1. LaPt (#63): OFR2 density of states within about 0.4 eV of the Fermi energy 0.715 states/eV per atom
2. TaSn2S4Se2 (#164): MS-B86bl density of states within about 0.4 eV of the Fermi energy 0.229 states/eV per atom
3. nickel trialuminide (#47), Zn_Al defect (next to 10 Al and 2 Ni), 1 out of 24: DFT (r2SCAN) density of states within about 0.4 eV of the Fermi energy 0.356 states/eV per atom
4. Ti2MoPd (#123): HISS density of states within about 0.4 eV of the Fermi energy 0.455 states/eV per atom
5. Ba3ScTa2O9 (#164): hybrid DFT (HSE06) density of states within about 0.4 eV of the Fermi energy 0.181 states/eV per atom
6. YZr11Ti12Ir12 (#8): DFT (PBEsol) density of states within about 0.4 eV of the Fermi energy 0.805 states/eV per atom
7. ZrCr2Al4 (#139): MS1 (remark: doubtful: the cells may differ in a second way, such as a distortion that only some of them made, so their differences needn't come from the stated change) density of states within about 0.4 eV of the Fermi energy 0.671 states/eV per atom
8. Ir3Pt (#139), Cu_Pt defect, 1 out of 8: MS-B86bl density of states within about 0.4 eV of the Fermi energy 1.076 states/eV per atom